The V_N–Si_B center in hexagonal boron nitride (at the measured lattice, charge -1, spin 1/2, about C2 symmetry, nucleus: B with 3 N at 1.43 to 1.47 Å, 3.02 Å from the atom with the most spin, mean of 2 alike) was studied in DFT-HSE06, where its quadrupole coupling eQVzz/h of ¹¹B equals 3.59 MHz, its field-gradient asymmetry η equals 0.21, its net spin on the atom (in its Voronoi cell) equals 0.006 electrons, its net s spin on the atom (in its PAW sphere) equals 0.001 electrons and its net p spin on the atom (in its PAW sphere) equals 0.003 electrons.